Simulation summary

Crystal	Method	Remark	Result
LuMg(100) [Pm3̄m]/ZnGeAs₂(100) [I4̄2d], fit 2	r2SCAN+rVV10	-	minimum distance across the interface d_min 2.59 Å; interface dipole Δ -1.27 eV
Os(101̄1) [P6₃/mmc]/YbHg(100) [Pm3̄m]	r2SCAN+rVV10	-	work of separation (WoS) 3.41 J/m^2; minimum distance across the interface d_min 2.74 Å; Φ(film) − Φ(substrate) 2.15 eV
1L-CH/1L-HfSe₂	r2SCAN+rVV10	unreliable, as it has next to no gap	interlayer binding energy 13.6 meV Å⁻²; interlayer distance d 2.78 Å; interface dipole Δ -0.223 eV
Sb₂S₃(100) [Pnma]/Bi₂Te₃(0001) [R3̄m] heterojunction	r2SCAN+rVV10 with HSE06 band edges	-	barrier height for holes going from the film to the substrate -0.325 eV; barrier height for electrons going from the substrate to the film 1.20 eV
GaP/In₀.₂₅Al₀.₃₁₂₅Ga₀.₄₃₇₅As₀.₀₆₂₅P₀.₉₃₇₅ heterostructure (substrate: GaP(001))	HSE06 + SOC	-	barrier height for electrons going from the first layer to the second layer -0.256 eV; barrier height for holes going from the first layer to the second layer -0.0276 eV; calculated bandgap of the first layer 2.22 eV; calculated bandgap of the second layer 1.93 eV
K₂SnCl₆(110) [Fm3̄m]/BaSnO₃(110) [Pm3̄m] heterojunction	r2SCAN+rVV10 with HSE06 band edges	-	barrier height for holes going from the film to the substrate -1.02 eV; barrier height for electrons going from the substrate to the film 0.0894 eV
Zn₀.₆₂₅Hg₀.₃₇₅S/Mg₀.₅₆₂₅Cd₀.₄₃₇₅S heterostructure (substrate: GaAs(001))	HSE06 + SOC	-	barrier height for electrons going from the first layer to the second layer 0.684 eV; barrier height for holes going from the first layer to the second layer 0.741 eV; calculated bandgap of the first layer 1.83 eV; calculated bandgap of the second layer 3.26 eV
TiN(100) [Fm3̄m]/SiC(110) [F4̄3m]	r2SCAN+rVV10	-	minimum distance across the interface d_min 1.90 Å; interface dipole Δ -2.14 eV